## PdCoIr2Si8 [Cmmm, #65], platinum replacing iridium (PtIr), 1 in every 4 substituted
DFT (r2SCAN) results
substitution energy: 0.12 eV

## CoAl3 [R-3m, #166], (11-20) face, 4.2-Å-thick slab
DFT (r2SCAN) results
remark: doubtful: it includes the strain energy of another functional's geometry
surface energy: 1.45 J/m²

## PdNiGe [Pmn21, #31]
DFT (r2SCAN) results
density of states within about 0.4 eV of the Fermi level: 0.370 states/eV per atom

## SnF4 [I4/mmm], sheet, 3 layers
MACE-MPA-0+D3(BJ) (machine-learned potential) results
cleavage energy: 0.19 J/m²

## Sr2CaF6 [P-3m1, #164], (11-20) face, 5.9-Å-thick slab
DFT (PBEsol) results
theoretical smallest direct gap: 5.587 eV

## Janus SnSSe [P3m1], sheet, 1 layer
DFT (LDA) results
remark: doubtful
electron affinity: 5.41 eV

## Fe5PtNi4 [Pmmm, #47]
AM05 results
density of states within about 0.4 eV of the Fermi level: 0.815 states/eV per atom
spin polarisation near the Fermi level: -36.38 %
largest spin moment on one atom: 2.641 μB

## MgCdZn3S5 [R3m], (11-20) surface, 7.7 Å film
PET-OMat-S (machine-learned potential) results
surface energy: 0.37 J/m²

## boron phosphide (BP), 2D slab
HSE06@PBE results
ionization potential: 5.34 eV

## GeC2Si3N8 [Pm, #6]
DFT (PBEsol) results
mean electron mass: 0.50 electron masses

## In5Ga2P7 [Cm, #8]
SCAN results
theoretical widest gap near the Fermi level: 1.137 eV
theoretical gap between filled and empty levels: 1.137 eV

## Hf2Pd [I4/mmm], Zr substituting for Hf, 25% Zr
DFT (PBE) results
density of states within about 0.4 eV of the Fermi level: 0.682 states/eV per atom

## KCaCO3F [P-6m2], (11-20) surface, 12.9 Å film
DFT (PBE) results
electron affinity: 1.78 eV

## monoclinic hafnium oxide, nitrogen replacing oxygen (NO) (4-fold site), dopant: N, 12.5%
PBE0 results
theoretical widest gap near the Fermi level: 2.922 eV
theoretical gap between filled and empty levels: 2.371 eV
net spin moment of the cell: 1 μB
largest spin moment on one atom: 0.512 μB
expt.: undoped HfO2 (monoclinic, P21/c): band gap 6.0 eV (approximate)

## CsCl-type AlCo
PET-OMat-S (machine-learned potential) results
remark: doubtful: the cell and its end members may not have kept one structure
energy of mixing from Al and Co in the Fm-3m structure: -616.2 meV/atom

## Ga5P4As [I-4]
DFT (PBE) results
lattice constant a: 8.776 Å
lattice constant c: 5.551 Å
density: 4.253 g/cm³
mean distance to the nearest neighbour: 2.393 Å
mean distance from P to its 4 nearest neighbours: 2.388 Å